Simulation summary

Compound	Space group	System	lab value	Theory	Result
yttrium fluoride (YF$_3$)	P$\bar{3}$m1, No. 164	P = 12 GPa	YF3 (Pnma) at ambient pressure: density 5.07 g/cm³	PBEsol	lattice constant a 3.749 Å; lattice parameter c 4.211 Å; volumetric mass density 4.726 g cm⁻³; mean nearest-neighbour (NN) spacing 2.174 Å; average distance from the Y site to its 8 nearest neighbors 2.208 Å
PbSi$_4$C$_2$Ge$_3$	R3m, No. 160	(0001) plane strained biaxially by -2.4%	-	rev-vdW-DF2	lattice constant a 3.228 Å; lattice parameter c 56.22 Å; volumetric mass density 5.514 g cm⁻³; mean nearest-neighbour (NN) spacing 2.159 Å; shortest Pb–neighbor distance in the first coordination shell 2.569 Å; largest Pb–ligand distance in the first coordination shell 2.569 Å
WMo$_2$N$_3$	P$\bar{3}$m1, No. 164	+2% uniaxial deformation along [0001]	-	r²SCAN	lattice constant a 2.833 Å; lattice parameter c 17.50 Å; volumetric mass density 11.41 g cm⁻³; mean nearest-neighbour (NN) spacing 2.182 Å; shortest W–neighbor distance in the first coordination shell 2.178 Å; largest W–ligand distance in the first coordination shell 2.186 Å
S	P3221	-	S (octahedral (orthorhombic), Fddd): density 2.07 g/cm³ (273 K)	PBE+D3(BJ)	lattice constant a 4.270 Å; lattice parameter c 4.433 Å; volumetric mass density 2.282 g cm⁻³; mean nearest-neighbour (NN) spacing 2.088 Å; closest interatomic contact involving sulfur 2.088 Å